First-principles data

| Formula | System | Method | Si-N Wiberg bond order (bond to the leaving group) | Intrinsic atomic orbital charge on the central Si [e] | Intrinsic atomic orbital charge on the leaving N [e] | Si-O Wiberg bond order (new bond) |
|---|---|---|---|---|---|---|
| first intermediate in the aqueous cleavage of the Si-N bond of SiF-NH at a corner of the cage Si4(NH)6, whose other corners bear H (a cluster model of silicon nitride) by water (helped by H3PO4) | 3 further explicit waters, etchant at 1 mol/L, associative path; at this point: adduct | ωB97M-V/SMD//B3LYP-D4 | 0.78 | 1.81 | -1.19 | 0.61 |